{"compound": "LaYAl₄", "space_group": "F4̄3m, #216", "method": "DFT-r2SCAN", "remark": "metallic, and in good metals electrons carry most of the heat", "κe at 300 K (Wiedemann–Franz, PBEsol) [W/mK]": 11, "Pugh ratio (K/G)": 1.47, "longitudinal sound velocity [km s⁻¹]": 5.75, "transverse speed of sound [km s⁻¹]": 3.43, "average acoustic velocity [km s⁻¹]": 3.80, "Debye temperature (ΘD) [K]": 407, "minimum phonon thermal conductivity [W/mK]": 0.91}
{"compound": "PdNpCl6", "space_group": "C2/m", "method": "r²SCAN+rVV10 shifted to the HSE06 gap", "theoretical absorption onset relative to the band gap [eV]": 0.16, "direct absorption onset at α = 10 μm⁻¹ [eV]": 2.86, "α at 589 nm (direct transitions only) [per μm]": 0.00, "limiting efficiency of a 0.5-micrometre-thick solar cell based on the direct absorption spectrum [%]": 8.6}